First-principles data

Compound & System & Method & Remark & Result \\
\hline
amorphous HfO₂ surface bearing 6.7 OH groups per nm² & reaction C5H7O2* + H* → Hacac at a full inhibitor layer of acetylacetone (enol) (bound by Hacac + OH* → C5H7O2* + H2O; 3.3 per nm²), 1.19 nm² cell & transition-state theory on r2SCAN+rVV10 & this method missed its lab check on layers' densities and losses; one patch of a glass that a learned potential made & Arrhenius activation energy of the forward reaction (250 °C) 1.55 eV; log10 of the prefactor of the forward reaction in s⁻¹ (250 °C) 13.5; log10 of the rate constant of the forward reaction in s⁻¹ (250 °C) -1.4; log10 of the reverse rate constant in s⁻¹ (250 °C) 8.4; Arrhenius activation energy of desorption of the gaseous product (250 °C) 1.52 eV; log10 of the prefactor of desorption of the gaseous product in s⁻¹ (250 °C) 18.3 \\
amorphous SiO₂ surface bearing 4.1 OH groups per nm² & reaction C6H15OSi* + H* → C6H16OSi at a full inhibitor layer of butyl(dimethylamino)dimethylsilane (bound by SiMe2(nBu)(NMe2) + H* → SiC6H15* + C2H7N; 2.1 per nm²), 1.45 nm² cell & transition-state theory on ωB97M-V//r2SCAN+rVV10 & r2SCAN+rVV10 missed its lab check on layers' densities and losses; a higher saddle may lie on the way; an unconfirmed saddle; one patch of a glass that a learned potential made; the saddle covers only part of the step; the slab has a lower form; with estimated vibrations & Arrhenius activation energy of the forward reaction (250 °C) 2.08 eV; log10 of the rate constant of the forward reaction in s⁻¹ (250 °C) -6.6; log10 of the reverse rate constant in s⁻¹ (250 °C) 11.1 \\